Q: What does HISS give for cubic C1 Se2 (Pa-3)?
A: The computed E_g (direct) is 3.515 eV and the reciprocal of the direction-averaged inverse hole effective mass is 1.065 m_e.

Q: What does DFT-r2SCAN give for tetragonal Br1 Co1 La1 Nb2 O7 (P4/mmm) (+0.75% (001) biaxial strain)?
A: The strain perpendicular to the (001) plane is -0.595 %.

Task: estimate the AM05 result for Zn5HgSSe5 (R3) (remark: doubtful: it includes the strain energy of another functional's geometry).
Answer: ΔH_f -0.58 eV atom⁻¹

Q: What does MACE-MPA-0 (machine-learned potential) give for IrCoSi (P4/nmm)?
A: The lowest zone-center optical phonon frequency (negative if imaginary) is 89.46 cm-1.

Task: estimate the EV93 result for tetragonal B1 Na1 Se2 (I-42d).
Answer: mean clamped-ion dielectric constant 5.699, polarization-averaged long-wavelength refractive index 2.387 and birefringence (n_e − n_o) -0.067

Q: What does SCAN+rVV10 give for RbCuMnTe2 (I-4m2)?
A: The ΔH_f is -0.65 eV atom⁻¹.

Q: What does DFT (LDA) give for cubic VMnFeMg intermetallic (P-43m) (remark: doubtful: it includes the strain energy of another functional's geometry)?
A: The ΔH_f is 0.29 eV atom⁻¹.

Task: estimate the WC result for kesterite Cu2ZnSiS4 (I-4).
Answer: B_0 96 GPa